Crystal  Space group  Case  Theory  Bader charge of Pd (in the lowest state) [e]  Magnetic moment of Pd (in the lowest state) [μB]  Relaxation volume (in the lowest state) [Å³]  Shortest Pd-Os distance (in the lowest state) [Å]
Os  #194  palladium diffusion by exchange with a vacancy, on Os's site, paired with a vacancy of Os  DFT (r2SCAN)  -0.19  0  -3.5  2.69